{"compound": "gas-phase negative ion formation via e⁻ + SiCl2I2 → SiClI2 + Cl⁻", "method": "r²SCAN-D4//ωB97X-D3(BJ)", "remark": "not checked against measurements", "reaction threshold energy from thermochemistry at 0 K [eV]": 0.70}
{"compound": "bare Ru(0001) surface", "system": "surface Ru atom (bonded to H and 9 Ru; level with the adsorbate-free surface's top heavy atom; one of 2 alike) beside the adsorbed product of the step RuCp2 → C10H9Ru* + H* (RuCp2 dissociates at a C-H bond of a ring), coverage 0.99 per nm²", "method": "r²SCAN on r²SCAN+rVV10 geometries", "remark": "the product may have lower forms", "ground-state Bader charge of Ru [e]": 0.00, "q_Bader(Ru) with the core hole (hole charge included) [e]": -0.28}
{"compound": "the reaction CH3CH2CH2CH* → CH3CH2CH2C* + H* on Si-terminated ZrSi2(021) (axes c < a < b)", "method": "r²SCAN+rVV10//rev-vdW-DF2", "remark": "not checked against measurements", "ΔE of reaction with adsorbates at infinite separation [eV]": -0.37}
{"compound": "LaAl4", "space_group": "I4/mmm", "system": "r2SCAN structure", "method": "LAK", "ρ₀λ product along a (constant mean free path approximation) [×10⁻¹⁶ Ω m²]": 15.3, "(ρ₀λ)_c, constant mean free path [×10⁻¹⁶ Ω m²]": 11.1, "ρλ product (constant mean free path, from the direction-averaged conductivity) [×10⁻¹⁶ Ω m²]": 13.6}
{"compound": "Zr", "space_group": "P63/mmc", "system": "Ag migration by the interstitial mechanism", "method": "r2SCAN", "remark": "not checked against measurements; activation energies built on it missed their lab check", "Em along [001] [eV]": 0.31, "migration energy for three-dimensional diffusion [eV]": 0.33}
{"compound": "the reaction Ti(NH2)Cl* → Ti(NH2)* + Cl* on N/Ti-terminated TiN(100)", "method": "optB88-vdW//rev-vdW-DF2", "remark": "this method puts whole depositions too far uphill", "ΔE of reaction with adsorbates at infinite separation [eV]": 1.58}
{"compound": "amorphous SiO2 with 4.1 OH/nm²", "system": "reaction [CH3O3S]* + MoCl5 → Cl* + [CH3O3S]MoCl4 at a full inhibitor layer of methanesulfonic acid (bound by MeSO3H + OH* → CH3SO3* + H2O; 3.4 per nm²), 1.45 nm² cell, gas at 10 Pa", "method": "transition-state theory on rev-vdW-DF2//r²SCAN+rVV10", "remark": "not checked against measurements; a structure isn't fully relaxed; from a constrained structure, not a true saddle; one patch of a glass that a learned potential made; the slab has a lower form; with estimated vibrations", "lg(r_net / s⁻¹) per site, competing pathways excluded, T = 250 °C": -6.3, "lg(r_net / s⁻¹) per site, competing pathways excluded, T = 400 °C": -5.1, "lg(r_net / s⁻¹) per site, competing pathways excluded, T = 550 °C": -4.2}
{"compound": "Pd16S7", "space_group": "I-43m", "system": "r2SCAN structure", "method": "PBEsol + Boltzmann transport with a constant mean free path", "remark": "not checked against measurements", "Δρ⊥/ρ0 (orbital, averaged over three axes, Bλ = 100 T·nm) [%]": 2.8, "Δρ⊥/ρ0 (orbital, averaged over three axes, Bλ = 1000 T·nm) [%]": 63, "longitudinal orbital MR (three-axis average, field × mean free path = 100 T nm) [%]": 1.9, "longitudinal orbital MR (three-axis average, field × mean free path = 1000 T nm) [%]": 32}